DFT results

According to r2SCAN, Mo5 W7 (Cmmm, orthorhombic) has a mean Bader charge (W) of -0.06 e and a mean Bader charge (Mo) of 0.08 e.
At the r2SCAN level, Ni4 Pt1 Ti1 (F$\bar{4}$3m, cubic) shows a bulk modulus of 227 GPa.
According to r2SCAN, F8 Hg3 K2 (C2/m, monoclinic) has an electron mass (along b) of 0.62 m_e, an electron mass (at 2° from c) of 0.65 m_e and an electron mass (at 2° from the normal to the bc plane) of 0.93 m_e.
According to r2SCAN, ScPd5 (Cmmm) has an interband ε2 (0.5 eV) of 48, an interband ε2 (0.75 eV) of 48, an interband ε2 (1 eV) of 34, an interband ε2 (1.25 eV) of 32, an interband ε2 (1.5 eV) of 28 and an interband ε2 (2 eV) of 18.
At the HSE06 level, Ge1 Ni1 Sr2 (R3m, rhombohedral) shows a calculated band gap of 0.0 eV.
At the r2SCAN+U+rVV10 level, CoClF2 (P-1) shows a formation energy of -1.7 eV/atom.
According to r2SCAN+rVV10, C$_{14}$H$_{10}$O$_{4}$Sn (P$\bar{1}$, triclinic) has a nearest neighbours (H–C) of 1.08 Å, a nearest neighbours (C–O) of 1.28 Å and a nearest neighbours (Sn–O) of 2.16 Å.
According to r2SCAN, Ni8 P1 Si2 (Immm, orthorhombic) has a mean Bader basin volume (Ni) of 10.6 Å³, a mean Bader basin volume (Si) of 10.3 Å³ and a mean Bader basin volume (P) of 12.6 Å³.
According to r2SCAN+rVV10, Bi3PS3 (P21/m) has an electron mass within layers of 0.21 m_e, an electron density of states mass of 0.51 m_e, an effective density of conduction states at 300 K of 9.2e+18 per cm³, a distance to the next conduction band of 0.16 eV, a hole mass of 0.20 m_e and a hole mass within layers of 0.14 m_e.
According to HSE06, Cs3H2I3 (P-1) has a calculated least direct gap of 4.91 eV, a calculated band gap with spin-orbit coupling of 4.64 eV and a calculated least direct gap with spin-orbit coupling of 4.67 eV.
According to r2SCAN+rVV10 shifted to the HSE06 gap, KUI2Br8 (P-1) has a calculated onset above band gap of 0.04 eV, an onset of direct absorption at 10 per μm of 3.03 eV, a direct absorption at 589 nm of 3.0 per μm and an efficiency of an ideal solar cell 0.5 μm thick by direct absorption of 20.7 %.
At the r2SCAN level, ordered SrIr$_{2}$Sn$_{1.5}$Ge$_{0.5}$ (P$\bar{4}$m2, tetragonal) shows a mean Bader charge (Sr) of 1.43 e, a mean Bader charge (Ir) of -1.19 e, a mean Bader charge (Sn) of 0.54 e and a mean Bader charge (Ge) of 0.25 e.
At the r2SCAN level, D019 Mg$_{3}$Sn shows a plasma frequency of 6.11 eV, a rms Fermi velocity of 8.34 ×10⁵ m/s, a resistivity times mean free path of 11.6 ×10⁻¹⁶ Ω m², a lowest plasma frequency of 5.80 eV, a highest plasma frequency of 6.67 eV and a resistivity times mean free path along best axis of 10.0 ×10⁻¹⁶ Ω m².
According to HSE06, Cs2 H2 Se1 Te1 (Pm, monoclinic) has a calculated band gap of 3.4 eV.
At the r2SCAN level, Al1 Au2 Ca2 (C2/c, monoclinic) shows a reflectance (450 nm) of 66 %, a reflectance (550 nm) of 69 %, a reflectance (633 nm) of 71 % and a reflectance (650 nm) of 71 %.
According to r2SCAN+U, B2 Ce1 O6 Sc1 (R$\bar{3}$, rhombohedral) has an electron effective mass of 13.00 m_e.
At the r2SCAN+rVV10 level, Cs3 S8 Sc3 Ti1 (R$\bar{3}$m, rhombohedral) shows a distance to the next valence band of 0.00 eV.
According to r2SCAN+rVV10, FrNaCdS2 (I-4m2) has an electron mass (in the ab plane) of 0.23 m_e and an electron mass (along c) of 0.26 m_e.
According to r2SCAN, Ca3Fe2Sn7 (Cmmm) has a largest spin moment within a sphere of 2.50 μB.
According to r2SCAN, Rh4 Sc5 Y1 (P4/mmm, tetragonal) has a colour CIELAB (L*) of 74, a colour CIELAB (a*) of 4, a colour CIELAB (b*) of 12 and a colour CIELAB (C*) of 13.
At the HSE06 level, Sr3ZnRhO6 (R-3c) shows a calculated least direct gap of 1.40 eV.
At the r2SCAN+U level, Mn3O5(OH) (Cm) shows a mean Bader charge (Mn) of 1.98 e, a mean Bader charge (O) of -1.10 e and a mean Bader charge (H) of 0.64 e.
At the r2SCAN+rVV10 shifted to the HSE06 gap level, Sr5TeSe4 (I4/m) shows a refractive index at long wavelengths of 2.21, an electronic permittivity of 4.88, a refractive index at 589 nm of 2.33, a birefringence at long wavelengths of 0.000, a birefringence at 589 nm of 0.000 and a Abbe number of 13.
At the r2SCAN+rVV10 level, Te5 Y1 (Cmcm, orthorhombic) shows an electrons per atom (filled shells, Y 4d) of 2.1, an electrons per atom (filled shells, Te 5s) of 1.9, a band centre from the Fermi level (filled shells, Te 5s) of -10.84 eV, an electrons per atom (filled shells, Te 5p) of 4.1 and a band centre from the Fermi level (filled shells, Te 5p) of -2.43 eV.